We ran r2SCAN on a neutral Ag vacancy (site 1 of 5) in Au3Ag12In in P4/mmm (32-atom cell, from the pure elements) and found that its ΔEf is 0.72 eV.
We ran optB88-vdW on a neutral calcium interstitial (Ca_{i}) in rhombohedral Ca2Ir3O8 in R-3m (supercell size: 26 atoms, reference: pure elements) (remark: doubtful: it includes the strain energy of another functional's geometry) and found that its ΔEf is -2.81 eV.
When a neutral copper vacancy (VCu) (next to 3 Al, 1 Co, 3 Cu and 4 Hf) in trigonal Hf2CoCu3Al2 in P3m1 (supercell size: 32 atoms, reference: pure elements) is calculated with r2SCAN+SOC (remark: doubtful: it includes the strain energy of another functional's geometry), the ΔEf is 1.52 eV.
When a neutral tantalum vacancy (VTa) (site 1 of 5) in monoclinic HfTa7C8 in P2/m (supercell size: 32 atoms, reference: pure elements) is calculated with PBEsol, the ΔEf is 4.76 eV.
When a neutral niobium vacancy (VNb) in tetragonal Nb2Fe in I4/mmm (in the niobium-rich limit, using a cell of 27 atoms) is calculated with HSE06 (remark: doubtful: it includes the strain energy of another functional's geometry), the ΔEf is 4.30 eV.
We ran MACE-MPA-0 (machine-learned potential) on a neutral As vacancy in Ca2MgPAs in Cmc21 (30-atom cell, from the pure elements) and found that its ΔEf is 3.39 eV.
When a neutral rhodium vacancy (Vac_{Rh}) (next to 2 Ga, 8 Rh and 2 V) in tetragonal VRh6Ga in P4/mmm (supercell size: 32 atoms, reference: pure elements) is calculated with r2SCAN, the ΔEf is 2.22 eV.
We ran PBEsol on neutral magnesium on the indium site (MgIn) in tetragonal Mg9In4 in I4/m (in the magnesium-rich limit, using a cell of 39 atoms) and found that its ΔEf is 0.01 eV.
We ran vdW-DF3-opt2 on a neutral indium interstitial (In_{i}) in rhombohedral ordered In0.875Al0.125As in R3m (supercell size: 48 atoms, reference: pure elements) (remark: doubtful: it includes the strain energy of another functional's geometry) and found that its ΔEf is 2.52 eV.
We ran r2SCAN on a neutral silicon vacancy (VSi) (3-fold site) in monoclinic Zr3Ni2Si4 in C2/m (supercell size: 27 atoms, reference: pure elements) and found that its ΔEf is 2.26 eV.
We ran PET-MAD-S 1.6 (machine-learned potential) on neutral interstitial hydrogen (H_{i}) in tetragonal Cr3B2 in P4/mbm (in the boron-rich limit, using a cell of 30 atoms) and found that its ΔEf is 0.59 eV.
We ran PBEsol on a neutral H interstitial in Tl3OAt in P63/mmc (30-atom cell, from the pure elements) and found that its ΔEf is 1.82 eV.
When neutral cobalt on the gallium site (CoGa) (8-fold site) in tetragonal FeCo4Ga3 in P4/mmm (supercell size: 32 atoms, reference: pure elements) is calculated with PET-OMat-S (machine-learned potential), the ΔEf is 0.82 eV.
When neutral silver on the cobalt site (AgCo) in orthorhombic Sc5Co2Ag in Fmmm (supercell size: 32 atoms, reference: pure elements) is calculated with SevenNet-0 (machine-learned potential), the ΔEf is 0.53 eV.
We ran LDA on neutral platinum on the germanium site (PtGe) in hexagonal NbPtGe in P-6m2 (supercell size: 36 atoms, reference: pure elements) (remark: doubtful: it includes the strain energy of another functional's geometry) and found that its ΔEf is -0.74 eV.
We ran MACE-MPA-0 (machine-learned potential) on a neutral copper vacancy (VCu) in tetragonal CaAuCuGe2 in I-4m2 (supercell size: 25 atoms, reference: pure elements) and found that its ΔEf is 0.41 eV.
When neutral interstitial lithium (Li_{i}) in monoclinic CaSb2O4 in C2/m (supercell size: 28 atoms, reference: pure elements) is calculated with SevenNet-l3i5+D3(BJ) (machine-learned potential), the ΔEf is -1.13 eV.
We ran optPBE-vdW on a neutral aluminum vacancy (VAl) (5-fold site) in tetragonal Sr2ZnGa4Al3 in P-4m2 (supercell size: 30 atoms, reference: pure elements) (remark: doubtful: it includes the strain energy of another functional's geometry) and found that its ΔEf is 0.67 eV.
When a neutral sodium vacancy (VNa) (site 2 of 2) in monoclinic Na2TlInS4 in P2/m (supercell size: 32 atoms, reference: pure elements) is calculated with PBEsol, the ΔEf is 3.09 eV.
When a neutral aluminum vacancy (VAl) (next to 10 Al and 1 Mn) in orthorhombic MnCoAl12 in Amm2 (supercell size: 42 atoms, reference: pure elements) is calculated with MACE-MPA-0 (machine-learned potential), the ΔEf is 0.49 eV.
When a neutral indium vacancy (VIn) (4-fold site) in trigonal In2AlN2As in P3m1 (supercell size: 24 atoms, reference: pure elements) is calculated with HSE06 (remark: doubtful: it includes the strain energy of another functional's geometry), the ΔEf is 5.91 eV.
When neutral copper on the ruthenium site (CuRu) in rhombohedral Y2Ru3Cu in R-3m (supercell size: 24 atoms, reference: pure elements) is calculated with PET-OMat-S (machine-learned potential), the ΔEf is 0.04 eV.
When neutral aluminum on the ruthenium site (AlRu) (next to 8 Al) in tetragonal TiRu3Al2 in P4/mmm (supercell size: 24 atoms, reference: pure elements) is calculated with r2SCAN, the ΔEf is 0.06 eV.
When a neutral Pt vacancy (next to 4 Pt and 8 V) in V3Pt4Ni in Pmmm (32-atom cell, from the pure elements) is calculated with HSE06 (remark: doubtful: it includes the strain energy of another functional's geometry), the ΔEf is 3.31 eV.